First-principles data

We ran r²SCAN on trigonal Cr$_4$ZnSb$_4$Te [#156] and found that its V/N is 22.5 A^3/atom. We ran GGA-PBE on Ta4WB4 [Immm] and found that its V/N is 11.9 A^3/atom.